First-principles data

At the r2SCAN level, a Zn atom (bonded to 4 O; 2.62 Å from the defect) at interstitial H (charge +1; as a hydroxyl; nearest metals Ga at 2.4 Å, Zn at 2.5 Å, Zn at 2.6 Å, In at 2.9 Å and Zn at 2.9 Å) in amorphous InGaZnO<sub>4</sub> quenched at 270 K/ps (remark: such values missed their lab check; a learned potential made the glass; includes a lasting rearrangement of the glass) shows a quadrupole coupling C_Q of ⁶⁷Zn of 38.5 MHz and a field-gradient asymmetry η of 0.32.